Simulation summary

DFT-LDA gives ordered SnSe<sub>0.5</sub>Te<sub>0.5</sub> in Amm2 (+1.5% equibiaxial strain in (001)) an energy relative to the unstrained cell of 5.011 meV/atom and a mean in-plane stress, positive in tension of 1.873 GPa.
SevenNet-0 (machine-learned potential) gives PbHg<sub>2</sub>ZnTe<sub>4</sub> in Pmm2 (remark: without LO-TO splitting) a highest zone-center phonon frequency of 156 cm⁻¹.
DFT (PBEsol) gives CaTiO<sub>3</sub> in P4mm (remark: doubtful) a hole mass (harmonic mean over directions) of 1.381 m_e.
In experiments on LiNbO3 (R3c) at ambient pressure, a = 5.15, c = 13.867 Å (298 K) and the density is 4.7 g/cm³ (single crystal, Li-deficient). DFT (PBEsol) gives ferroelectric LiNbO<sub>3</sub> in R3c (P = 3 GPa) a lattice constant a of 5.088 Å, a lattice constant c of 13.73 Å, a density of 4.783 g/cm³, a mean distance to the nearest neighbour of 1.908 Å, a shortest distance from Li to its first shell of neighbours of 2.012 Å and a longest distance from Li to its first shell of neighbours of 2.219 Å.